Simulation summary

HSE06 ΔSCF on r²SCAN+rVV10 geometries predicts that a surface Ta atom (bonded to 5 O, and to Cl of the adsorbate; 1.9 Å below the adsorbate-free surface's top heavy atom) beside reacted SiH2Cl2 (split into ClH2Si (on O) and Cl (on Ta)) on amorphous Ta2O5 with 4.7 OH per nm² (coverage 0.79 per nm²) (remark: its lab check passed, but had no case like this; one small patch, and a learned potential made the glass; the surface is metastable, as it has a lower form; its calibration, in a metal, may not carry over; other products may be lower; less sure for a transition metal in a compound) has a binding energy Eb of the tantalum 4f7/2 level with respect to the vacuum level of the surface without adsorbates (calibrated to one measured line) of 31.03 eV.

G0W0@ωB97X-D3(BJ)//ωB97X-D3(BJ) gives gaseous GaF(NH2) (name: amidofluorogallium) (remark: not checked against measurements) a binding energy of occupied level 7 counted down from the HOMO, degenerate levels counted once of 14.4 eV, a binding energy of occupied level 8 counted down from the HOMO, degenerate levels counted once of 15.7 eV, a binding energy of occupied level 9 counted down from the HOMO, degenerate levels counted once of 16.3 eV, a binding energy of occupied level 10 counted down from the HOMO, degenerate levels counted once of 16.9 eV, a binding energy of occupied level 11 counted down from the HOMO, degenerate levels counted once of 26.1 eV and a binding energy of occupied level 12 counted down from the HOMO, degenerate levels counted once of 27.0 eV.

r2SCAN meta-GGA predicts that an In atom (bonded to 6 O; 2.97 Å from the defect) at interstitial H (charge +1; as a hydroxyl; nearest metals Zn at 2.4 Å, Ga at 2.4 Å, In at 2.4 Å, In at 2.5 Å and Zn at 2.6 Å) in In-Ga-Zn oxide (amorphous, 5:1:3 metal atomic ratio) (remark: such values missed their lab check, which had only other elements; a learned potential made the glass) has a nuclear quadrupole interaction constant C_Q(¹¹⁵In) of -157 MHz and a quadrupolar asymmetry of 0.43.

ωB97M-V//r²SCAN+rVV10 predicts that RuCp2 adsorbed on α-cristobalite SiO2(101) with 4.9 Cl per nm² (0.61 intact molecules per nm²) (remark: not checked against measurements) has an Ead (negative values indicate attraction to the surface) of -0.55 eV.

ωB97X-D3(BJ) gives the reactant complex of the gas-phase ligand exchange Cu(acac)2 + SiCl4 → Cu(acac)Cl + SiCl3OC(CH3)(CHC(CH3)(O)) (doublet; acac: acetylacetonate) a Si–O separation for the bond created by the reaction of 3.68 Å and a silicon-oxygen bond order from Mayer analysis for the bond that the reaction forms of 0.00.

PBEsol ΔSCF on r²SCAN geometries gives F on S's site next to Re on Mo's site in 2H-MoS2 [P63/mmc] (2H polytype, at the measured lattice, charge 0, atom: Mo with 1 F at 2.14 Å and 5 S at 2.39 to 2.41 Å, 2.1 Å from the defect) (remark: such values missed their lab check, which had only other elements) a Mo 3d core-level shift relative to the perfect crystal of 0.21 eV.

r²SCAN on HSE06 geometries predicts that the N-Zn pair (N_O–Zn_In) in c-In2O3 (charge +2, spin 1, on the In site with 6 O at a mean 2.19 Å, about C1 symmetry, nucleus: Zn with 4 O at 1.98 to 2.10 Å and 1 N at 2.21 Å, part of the defect, 2.21 Å from the atom with the most spin) (remark: the isotropic part lacks core polarization) has an isotropic part of the zinc-67 hyperfine coupling of -1.86 MHz and a ⁶⁷Zn anisotropic hyperfine constant b (A∥ = a + 2b) of 2.09 MHz.

DD-RSH-CAM gives Pt on Al's site in AlSb [F-43m] a distance between Pt and its nearest neighbor Sb in the -3 charge state of 2.55 Å and a Pt displacement from the ideal lattice site, charge state -3 of 0.02 Å.

B3LYP-D4/C-PCM predicts that the third transition state in the aqueous cleavage of the Si-O bond of Si(OSiH3)(OH)2-OH (a cluster model of SiO2) by F⁻ with NH4⁺ (3 further explicit waters, etchant at 1 mol/L, its parts already together, associative path; at this point: Si-O breaks and H transfer) has a Si–O distance to the leaving group of 2.194 Å and an absolute value of the imaginary frequency of 110 1/cm.

HSE06 on r²SCAN geometries gives a Zn atom (bonded to 4 O; 3.82 Å from the defect) at interstitial H (charge -1; as H on metal; nearest metals Zn at 1.7 Å, Zn at 1.7 Å, Zn at 2.6 Å, Zn at 2.7 Å and Zn at 3.0 Å) in In-Ga-Zn oxide (amorphous, 2:1:3 metal atomic ratio) (remark: such values missed their lab check; a learned potential made the glass; usually not the lowest form at this charge; includes a lasting rearrangement of the glass) a ⁶⁷Zn quadrupolar coupling constant C_Q of -17.2 MHz.

HSE06 on r²SCAN geometries predicts that an O atom (bonded to 3 Ga; to 4 Ga without the defect; 3.92 Å from the defect) at interstitial H (charge -1; as H on metal; nearest metals Ga at 1.6 Å, Ga at 1.9 Å, Ga at 2.9 Å, Ga at 3.0 Å and Ga at 3.4 Å) in amorphous form of Ga2O3 (remark: such values missed their lab check; a learned potential made the glass; usually not the lowest form at this charge; includes a lasting rearrangement of the glass; the sign means little, as η is near 1) has a ¹⁷O C_Q of 3.94 MHz.

r2SCAN meta-GGA predicts that oxygen vacancy with incorporated hydrogen near the interface between amorphous HfO2 and the amorphous InGaZnO4 beneath it (in the amorphous InGaZnO4, 6.3 Å away from interface 1) (remark: one site in one model; one charge is only metastable; the glass itself may hold the carrier; the passivant doesn't stay bonded at the defect; includes a wider rearrangement of the stack; its depth differs with its charge; the same calculation in HSE06 missed its lab check) has a thermodynamic transition level ε(+3/+1) relative to the valence band maximum of amorphous InGaZnO4 of 1.53 eV.